DFT results

- orthorhombic cesium magnesium copper arsenide CsMg2Cu2As3 [Pmmm], at a pressure of 0.5 GPa: AM05 mean density of states in a window of roughly ±0.2 eV centred on EF 0.483 states/eV per atom
- tetragonal tantalum rhodium silicide Ta4RhSi [I422]: SOGGA11 mean density of states in a window of roughly ±0.2 eV centred on EF 0.839 states/eV per atom
- Ca2Cu3Ga [R-3m]: DFT-LDA mean density of states in a window of roughly ±0.2 eV centred on EF 0.516 states/eV per atom
- chi-WCo3: GGA-PBEsol mean density of states in a window of roughly ±0.2 eV centred on EF 0.757 states/eV per atom, near-EF spin polarization -1.82 %, max. atomic spin moment ms 0.308 μB
- cubic TiBi intermetallic [Pm-3m]: HSE06 hybrid DFT mean density of states in a window of roughly ±0.2 eV centred on EF 0.939 states/eV per atom, average vF 5.259 10⁵ m/s
- Rh6AgCu [C2/m]: r2SCAN meta-GGA mean density of states in a window of roughly ±0.2 eV centred on EF 1.160 states/eV per atom
- tetragonal zirconium tantalum antimonide Zr2TaSb [P4/mmm]: GGA-PBEsol mean density of states in a window of roughly ±0.2 eV centred on EF 0.568 states/eV per atom, average vF 4.197 10⁵ m/s
- tetragonal W4Fe intermetallic [I4/m]: r2SCAN+rVV10 mean density of states in a window of roughly ±0.2 eV centred on EF 0.536 states/eV per atom, near-EF spin polarization 25.31 %, max. atomic spin moment ms 2.539 μB
- La3RuSn [Pm-3m], at 2 GPa: optPBE-vdW mean density of states in a window of roughly ±0.2 eV centred on EF 0.582 states/eV per atom
- Hf2TlC MAX phase, +1.5% strain applied along the [0001] axis: HSE12s mean density of states in a window of roughly ±0.2 eV centred on EF 0.179 states/eV per atom
- Fe2AsI [R3m], at 4.5 GPa: DFT-LDA mean density of states in a window of roughly ±0.2 eV centred on EF 1.072 states/eV per atom, average vF 1.521 10⁵ m/s, near-EF spin polarization 28.63 %, max. atomic spin moment ms 1.845 μB
- ScBiFe2O6 [R3], spins ferromagnetic: GGA-PBEsol mean density of states in a window of roughly ±0.2 eV centred on EF 0.498 states/eV per atom, near-EF spin polarization -99.81 %, max. atomic spin moment ms 3.338 μB
- ZrCrIr6 [P4/mmm], on the lattice of VCrIr6: HSE06 hybrid DFT mean density of states in a window of roughly ±0.2 eV centred on EF 0.504 states/eV per atom, near-EF spin polarization 13.39 %, max. atomic spin moment ms 2.607 μB
- monoclinic NbZr2Se3Te2S [Cm]: DFT-LDA mean density of states in a window of roughly ±0.2 eV centred on EF 0.447 states/eV per atom
- CoIrNi4Zn2C2 [I4/mmm]: HSE06 hybrid DFT mean density of states in a window of roughly ±0.2 eV centred on EF 0.300 states/eV per atom, G_Hill 93.23 GPa, VRH-averaged elastic modulus E 246.3 GPa, elastic stiffness c11 316.1 GPa, elastic stiffness c12 196.3 GPa, elastic stiffness c13 128.1 GPa
- tetragonal Nb4RuCo4Ni intermetallic [P4/mmm]: GGA-PBEsol (remark: doubtful) mean density of states in a window of roughly ±0.2 eV centred on EF 1.040 states/eV per atom, max. atomic spin moment ms 1.275 μB